Calculated properties

* bare Ta(110), reaction SiH4 → SiH3* + H* (dissociative adsorption), 1.23 nm² cell: r²SCAN+rVV10 (remark: not checked against measurements) energy of the product at the best site found, relative to the separated reactants -3.33 eV
* HfZrO4 (HZO) (Pc, no. 7), Rh replacing Hf, polar orthorhombic phase, Hf and Zr in alternate (001) planes, charge 0, spin 1/2, about C1 symmetry, nucleus: Zr with 7 O at 2.06 to 2.29 Å, 3.62 Å from the atom with the most spin: HSE (remark: hardly checked against measurements for such a metal; the isotropic part is numerically unsure by about 3 MHz; the isotropic part lacks core polarization) isotropic component of the ⁹¹Zr hyperfine tensor -12.8 MHz
* HF attack on a Si(OH)2F-OSiH3 cluster representing SiO2 with Si–O bond rupture in aqueous medium, with 2 extra explicit water molecules and 1 M etchant, via an associative route: ωB97M-V/C-PCM//B3LYP-D4 (remark: this method missed its lab check) G_rel of the product complex (25 °C, reference: infinitely separated reactants) 16.1 kJ/mol
* Si3H8 adsorbed on Si-terminated PtSi(011) (axes b < a < c) precovered with 4.4 PF3 per nm², slab area 1.58 × 10⁻¹⁴ cm² per cell: rev-vdW-DF2 (remark: the layer has a lower arrangement that the search missed; the search may have missed a lower arrangement of the layer) longest Si–H bond in the adsorbed species 1.51 Å, maximum Si-Si bond length within the adsorbate 2.35 Å
* amorphous 2:3:1 indium-gallium-zinc oxide, O atom (bonded to 1 In and 2 Ga; 3.31 Å from the defect) at an O vacancy holding one H (charge +1; as H on metal; the missing O was bonded to 2 In, 1 Ga and 1 Zn; nearest metals Ga at 2.1 Å, In at 2.2 Å, Zn at 2.3 Å, In at 2.9 Å and Ga at 3.5 Å): LAK on r²SCAN geometries (remark: such values missed their lab check; a learned potential made the glass) ¹⁷O C_Q 5.72 MHz
* interstitial O near the a-Al2O3/a-In3GaZn2O8 interface, 2.3 Å deep into amorphous Al2O3 (interface 1), Q = +2 bonded to 2 O, Q = -2 bonded to 1 Al + 1 In + 1 Zn: HSE (remark: one site in one model; a metastable level; its depth differs with its charge; this method missed its lab check) E(-1/-2) − E_V, with E_V of amorphous In3GaZn2O8 1.85 eV, energy from the -1/-2 transition level up to the amorphous In3GaZn2O8 CBM 0.42 eV, E(-1/-2) − E_V, with E_V of amorphous Al2O3 1.67 eV, energy from the -1/-2 transition level up to the amorphous Al2O3 CBM 3.76 eV
* A-type lanthanum oxide, N replacing O next to N replacing O, charge +1, spin 1/2, on the O site with 6 La at a mean 2.73 Å and the O site with 4 La at a mean 2.39 Å, about Cs symmetry, nucleus: O with 4 La at 2.35 to 2.43 Å, 4.96 Å from the atom with the most spin: PBEsol on HSE06 geometries (remark: this charge is never the stable one) ¹⁷O isotropic hyperfine coupling constant -2.60 MHz, anisotropic part b of the ¹⁷O hyperfine interaction (A∥ = a_iso + 2b) -0.86 MHz, ¹⁷O NQCC -0.56 MHz, integrated spin magnetization in the atom's Voronoi volume 0.006 electrons
* H_i in a-In-Hf-O (In:Hf = 5:1), avg. over sites: HSE06 (relaxed in HSE06) + transition-state theory with r²SCAN prefactors (remark: a learned potential made the glass; not checked against measurements; only 7 of 18 sites gave a value; in r2SCAN it would probably ionise first at some sites; a larger cell would probably lower r2SCAN's barrier at some sites) log10 hopping rate [s⁻¹], metal-bound H to OH, lowest-E_a hop, charge state -1, 100 °C 2.7, log10 hopping rate [s⁻¹], metal-bound H to OH, lowest-E_a hop, charge state -1, 250 °C 5.6, log10 hopping rate [s⁻¹], metal-bound H to OH, lowest-E_a hop, charge state -1, 400 °C 7.2
* gas-phase ligand-exchange pathway from SiH3N(CH3)2 + Ga(CH3)3 to SiH2(CH3)(N(CH3)2) + GaH(CH3)2: PW6B95-D3(BJ)//ωB97X-D3(BJ) (remark: not checked against measurements) enthalpy barrier at 298 K with respect to the free reactants on the singlet potential energy surface 68.5 kJ/mol
* MgO (magnesium oxide) (Fm-3m, no. 225), Na replacing Mg next to H at an interstitial site, charge -1, spin 1/2, about C3v symmetry, nucleus: O with 1 H at 1.95 Å, 5 Mg at 1.98 to 2.17 Å and 1 Na at 2.30 Å, 1.95 Å from the atom with the most spin, mean of 3 alike: DD-PBE0 on HSE06 geometries (remark: this charge is never the stable one) ¹⁷O isotropic hyperfine coupling constant -82.9 MHz, anisotropic part b of the ¹⁷O hyperfine interaction (A∥ = a_iso + 2b) -18.1 MHz, ¹⁷O NQCC 1.26 MHz, integrated spin magnetization in the atom's Voronoi volume 0.106 electrons
* WCl5 on the fully Si–H terminated Si(110) surface, not dissociated, surface concentration 0.80E14 cm-2: RPBE-D3//r²SCAN+rVV10 (remark: not checked against measurements) E_ad (negative values indicate attraction to the surface) -0.48 eV
* HfSiO4 (I41/amd), Ta on Si's site, in the growth that favours it most, with chemical potentials relative to the elements of -0.46 eV for Ta and -1.02 eV for Si: r²SCAN with HSE06 band edges (remark: not converged with the cell's size; an unsure finite-size correction; not checked against measurements) defect formation energy ΔH_D,q (q = -4, E_F = E_V) 28.27 eV
* TiSi2 (titanium disilicide) (Fddd, no. 70), randomly distributed substitutional Al on Si sites, 2.9 defects per 100 lattice sites, i.e. 4% of the Si sublattice, static lattice, directionally averaged: PBEsol + Kubo-Greenwood (remark: the extrapolation to zero broadening is over 20% unsure; may be somewhat high, as the method gives the perfect crystal a resistivity too) residual electrical resistivity 8.9 uOhm cm, concentration-normalised residual resistivity of the defects 3.1 μΩ cm per % of sites
* bare Al(111), ordered monolayer of the amine C18H39N (R-NH2 → RNH2*, R = octadecyl), 4.15 molecules per nm², 2 per cell: r²SCAN+rVV10 on rev-vdW-DF2 geometries (remark: not checked against measurements) work function of the bare surface 4.15 eV
* normal spinel magnesium aluminate, W at an interstitial site, growth conditions chosen to minimise the dopant's formation energy, W chemical potential 0 eV referenced to the element: r²SCAN with HSE06 band edges (remark: a lower state may be missing; the guest may have taken a host atom's site; an unsure finite-size correction; not checked against measurements) defect formation energy ΔH_D,q (q = +6, E_F = E_V) -8.47 eV, defect formation energy ΔH_D,q (q = +5, E_F = E_V) -7.55 eV
* amorphous 3:1:1 indium-gallium-zinc oxide, Zn atom (bonded to 4 O; 3.11 Å from the defect) at interstitial H (charge -1; as a hydroxyl; nearest metals Ga at 2.4 Å, In at 2.5 Å, In at 2.6 Å, Ga at 2.9 Å and In at 3.1 Å): LAK on r²SCAN geometries (remark: such values missed their lab check; a learned potential made the glass; it may ionize in a larger cell; metals trap two of the electrons, and in HSE06 such forms are almost never as stable as charge +1; includes a lasting rearrangement of the glass) C_Q (e²qQ/h) of ⁶⁷Zn 19.6 MHz
* α-cristobalite SiO2(101) with 4.9 single silanols per nm², band of the bend of OH bonded to Ge (the higher in wavenumber of 2 such; one mode per cell) at the reacting site after the step Ge-O-H* + HfCl4 → Ge-O-HfCl3* + HCl (earlier: GeCl4 binds at O-H and loses Cl as HCl, then H2O replaces the grafted group's Cl with OH, releasing HCl (three times)), 1.6 nm² cell: r²SCAN+rVV10 (remark: not checked against measurements; the product may have lower forms) I_IR per cell (E ⊥ surface) 6.5 km/mol
* gaseous Fe(PF3)3, name: tris(trifluorophosphine)iron: G0W0@ωB97X-D3(BJ)//ωB97X-D3(BJ) (remark: not checked against measurements) binding energy of occupied level 13 counted down from the HOMO, degenerate levels counted once 19.3 eV, binding energy of occupied level 14 counted down from the HOMO, degenerate levels counted once 22.5 eV, binding energy of occupied level 15 counted down from the HOMO, degenerate levels counted once 22.6 eV, binding energy of occupied level 16 counted down from the HOMO, degenerate levels counted once 38.2 eV, binding energy of occupied level 17 counted down from the HOMO, degenerate levels counted once 39.7 eV
* bare (100) face of TiN, O atom (bonded to S, and to Ti of the surface; one of 2 alike) of intact adsorbed SO2, adsorbed at a surface density of 0.86 × 10¹⁴ per cm²: PBEsol ΔSCF on r²SCAN+rVV10 geometries (remark: not checked against measurements) O 1s binding energy shift relative to O bonded to S in gas-phase SO2 (work function of the adsorbate-free surface added) -6.08 eV
* α-quartz GeO2 (P3121), Al on Ge's site next to a vacancy of O, charge 0, spin 1/2, about C1 symmetry, nucleus: O with 2 Ge at 1.73 to 1.77 Å, 1.77 Å from the atom with the most spin: r²SCAN on HSE06 geometries (remark: in a test radical the isotropic part was over 25% off the all-electron value) ¹⁷O isotropic hyperfine coupling constant -108 MHz, anisotropic part b of the ¹⁷O hyperfine interaction (A∥ = a_iso + 2b) -12.8 MHz
* amorphous In-Zn oxide (In:Zn = 5:1), O atom (bonded to 4 In; 3.56 Å from the defect) at interstitial H (charge -1; as a hydroxyl; nearest metals Zn at 2.4 Å, In at 2.6 Å, In at 2.6 Å, In at 2.7 Å and In at 2.9 Å): r²SCAN (remark: such values missed their lab check; a learned potential made the glass; metals trap two of the electrons, and in HSE06 such forms are almost never as stable as charge +1; includes a lasting rearrangement of the glass) ¹⁷O C_Q -2.46 MHz, EFG tensor asymmetry 0.52
* baddeleyite (zirconia), Y replacing Zr next to F at an interstitial site, charge-state-specific ground-state geometry: r²SCAN (remark: not checked against measurements) minimum eigenvalue of the elastic dipole tensor P(q = -2), electron chemical potential at the VBM (positive for a defect that expands the host) 8.4 eV, intermediate principal value of the elastic dipole tensor (positive = expansive) for charge state -2, Fermi level at the VBM 10.5 eV, highest principal component of the elastic dipole tensor, P_max (charge state -2, Fermi level at the valence band maximum, positive for expansion of the host) 16.6 eV
* anatase TiO2 supercell of 16 formula units with 1 Sb substituting for Ti and 1 N for O, most stable of the configurations tested, unstressed: HSE06 on r²SCAN+rVV10 geometries (remark: the same calculation in r2SCAN+rVV10 missed its lab check; these methods wrongly put other TiO2 phases below rutile) E_rel (rutile reference) -77.8 meV per formula unit
* amorphous 1:4:1 indium-gallium-zinc oxide, Ga atom (neighbours O at 1.90, 1.90, 1.90 and 2.14 Å; H at 1.68 Å; nearest metal Zn at 2.85 Å; 1.68 Å from the defect) at interstitial H (charge -1; as H on metal; nearest metals Ga at 1.7 Å, Zn at 1.9 Å, Zn at 2.6 Å, Ga at 3.1 Å and Ga at 3.3 Å): LAK ΔSCF on r²SCAN geometries (remark: not checked against measurements; a learned potential made the glass; usually not the lowest form at this charge; without the cell's charged background, about 0.2 eV higher per unit of positive charge) Ga 2p XPS binding energy shift vs. the mean over Ga atoms in the defect-free film -0.02 eV
* SiH4* → SiH3* + H* step on an Ru(0001) slab with 3.1 Me-amd per nm² already adsorbed, 1.59 nm² cell, Me-amd: N,N'-dimethylacetamidinate: harmonic transition-state theory on rev-vdW-DF2 (remark: this method missed its lab check on clean surfaces' barriers; an adsorbed state may be short-lived; it may split as it lands) log10 of the forward rate constant in s⁻¹ at 200 °C 13.0, log10 of the forward rate constant in s⁻¹ at 300 °C 13.0, log10 of the forward rate constant in s⁻¹ at 400 °C 13.0
* Mo_6 cluster on the clean IrO2(110) surface, adsorbed without reacting with the surface: RPBE (remark: the same calculation in r2SCAN+rVV10 missed its lab check; may include a change of the surface itself; a larger cell may hold a lower, longer shape; rests on an intact structure that is metastable against reacting with the surface; the thin slab distorts) E_upright/heaped − E_flat -0.50 eV
* aluminum-doped c-ZnS (F-43m) (Al on 6.25% of Zn sites, 1.6×10²¹ Al atoms per cm³), regularly spaced neutral dopants, constrained to the pristine r2SCAN cell, no SO coupling: LAK on r²SCAN geometries (remark: not checked against measurements; the sampled k-points may miss some valleys) Fermi level relative to the conduction band minimum of the undoped host at the same electron concentration with a jellium background 1.075 eV
* amorphous La2Si2O7, reaction La-O + CH3OH → La-OCH3 + H-O of one molecule with one La-O bond, at one 2.51 Å bond picked as typical, with the attacked La bonded to 7 O, and the leaving O to 1 Si and 2 La at angles of 97° and 136° to the bond, in the product: r²SCAN+rVV10 (remark: a learned potential made the glass; other bonds change too; the molecule falls apart with no barrier) distance between the attacked La and the leaving O 4.32 Å, d(La–O) between the attacked atom and the O from the molecule 2.39 Å, separation of the migrating hydrogen from the molecule-derived oxygen 1.41 Å, distance between the leaving O and the transferred H 1.05 Å
* otherwise clean Si0.5Ge0.5(001)-2×1, strained to the lattice of Si (−2.0%), reaction SiHCl* → SiCl* + H* (decomposition of an adsorbed fragment; the group's H moves to a surface Si atom that is two bonds from its site) bridging the two atoms of one dimer (Si and Si), 2.36 nm² cell: r²SCAN+rVV10 (remark: one random arrangement of the alloy) length of the newly formed H-Si bond in the product 1.50 Å
* zircon (ZrSiO4), Al replacing Si: DD-RSH-CAM (remark: the carriers may be the host's own; a charge may not be stable; this method missed its lab check) donor level (0/+1) above E_v 1.40 eV, donor level (0/+1) below E_c 6.60 eV
* cubic diamond (carbon), Cr at a substitutional site, net charge -1, 1 unpaired e⁻, 1E20 defects/cc, free-carrier scattering omitted: r²SCAN + T-matrix and Boltzmann transport (remark: this method missed its lab check on dopants that give free carriers; leaves out scattering by the defect's spin or reorientation; rough, as its electronic state depends on the k-points) relative reduction in κ_ph (300 K) 75 %, increase in thermal resistivity at room temperature 1.3 m K/kW
* Al6Re (Cmcm, no. 63), Re self-interstitial: r²SCAN + transition-state theory with r²SCAN vibrations (remark: this method missed its lab check on diffusion in compounds; a lower path may exist) log10 of the defect diffusion coefficient along the c axis in cm²/s at 300 °C -16.8